DFT results

formula; symmetry; theory; remark; formation energy [eV per atom]; experimental value
AgInC4N4; P-43m, cubic; r²SCAN; -; 0.44; -
V3CuN; Pm-3m; r²SCAN; -; -0.52; -
LiSnBr3 (lithium tin bromide); P2_1/m, monoclinic; GAM; doubtful: it includes the strain energy of another functional's geometry; -1.13; -
InGaPAs; P3m1; WC; doubtful: it includes the strain energy of another functional's geometry; -0.24; -
RhCu4 intermetallic; I4/mmm, tetragonal; HSE06; doubtful: it includes the strain energy of another functional's geometry; 0.06; -
CaZnOTe; P6_3mc, hexagonal; r²SCAN; -; -1.79; -
Pd2NiAl3 intermetallic; P4/mmm, tetragonal; optB88-vdW; -; -0.78; -
W2ZnSi3 (tungsten zinc silicide); P4mm, tetragonal; r²SCAN; -; -0.03; -
BaAu2SnSe4 (barium gold tin selenide); I222, orthorhombic; PET-MAD-S 1.6 (machine-learned potential); -; -0.84; -
InMg5 intermetallic; P4/mmm, tetragonal; r²SCAN; -; -0.03; -
AgAsO3; C2/m; BEEF-vdW; -; -0.87; -
Ba2InAuAs2 (barium indium gold arsenide); P-6m2, hexagonal; r²SCAN; -; -0.89; -
Ac2AlInTe4; Pm; LDA; -; -1.06; -
AuRhIn2 intermetallic; P4/mmm, tetragonal; HSE06; -; -0.34; -
delta′-NbN; P63/mmc; RPA@r2SCAN; -; -1.22; NbN (phase not stated): formation enthalpy -59 kcal/mol (298 K)
CaZnSi (calcium zinc silicide); P6_3/mmc, hexagonal; MACE-MPA-0 (machine-learned potential); -; -0.45; -
PbSWO6; P3; rMS-RPBEl; -; -1.39; -
BaSr2CaZn intermetallic; P4/mmm, tetragonal; r²SCAN; -; -0.03; -
Al2Ga2SnSb2Te; C2, monoclinic; r²SCAN; -; -0.21; -
V3AlC2 (vanadium aluminum carbide); P6_3/mmc, hexagonal; PBEsol; -; -0.60; -
Fr2RbBiH5F; I4mm, tetragonal; PET-MAD-S 1.6 (machine-learned potential); -; -0.49; -
PdPtAu2Cu2In2; C222, orthorhombic; WC; doubtful: it includes the strain energy of another functional's geometry; -0.21; -
Y2InGa; Amm2; PET-OMAD-S (machine-learned potential); -; -0.59; -
SOI2; P2_1/m, monoclinic; SevenNet-l3i5+D3(BJ) (machine-learned potential); -; -0.51; -